{"formula": "substitutional N on an O site with added H near the amorphous Al2O3/amorphous InGa3Zn2O8 interface", "case": "6.3 Å into the amorphous InGa3Zn2O8 from interface 1", "xc": "DFT (r2SCAN)", "remark": "one site in one model; shallow levels aren't counted; the passivant doesn't stay bonded at the defect; includes a wider rearrangement of the stack; a more oxidized form may be more stable", "stable charge state at the VBM of amorphous InGa3Zn2O8 [e]": 6, "q at EF = E_CBM of amorphous InGa3Zn2O8 [e]": 0.00}
{"formula": "interstitial Cl in amorphous In-Ga-Zn oxide (In:Ga:Zn = 1:1:2)", "case": "Fermi level at the conduction band minimum, against ½Cl2", "xc": "HSE06 (relaxed in HSE06)", "remark": "a learned potential made the glass; not checked against measurements", "standard deviation of the formation energy over sites, charge state -1 [eV]": 0.38}
{"formula": "carbon-depositing step CHCCCC* → CHCCC* + C* on mixed aluminum/ruthenium-terminated RuAl(110)", "xc": "RPBE//rev-vdW-DF2", "remark": "not checked against measurements", "ΔE_rxn (species adsorbed separately) [eV]": -0.38}
{"formula": "a-InGaO (In:Ga = 1:5)", "case": "O atom (bonded to 3 Ga; 2.93 Å from the defect) at an O vacancy (charge 0; the missing O was bonded to 3 Ga; nearest metals Ga at 1.5 Å, Ga at 2.0 Å, Ga at 2.1 Å, In at 3.5 Å and Ga at 3.7 Å)", "xc": "LAK on r²SCAN geometries", "remark": "such values missed their lab check; a learned potential made the glass", "C_Q (e²qQ/h) of ¹⁷O [MHz]": 4.29}